First-principles data

According to ωB97X-D3(BJ), the gas-phase ligand exchange MoOCl3 + Zn(C2H5)2 → MoO(C2H5)Cl2 + Zn(C2H5)Cl has a reacting Mo-Cl bond length in reactant 1 of 2.24 Å, a Mo-Cl Mayer BO (reacting bond, reactant 1) of 1.09, a Hirshfeld stockholder charge of the first reactant's molybdenum atom of 0.76 e, a d(Zn–C) of the reacting bond in the second reactant of 1.96 Å, a Mayer bond index for the Zn-C bond that reacts in the second reactant of 0.97 and a Hirshfeld charge of the zinc atom in the second reactant of 0.48 e.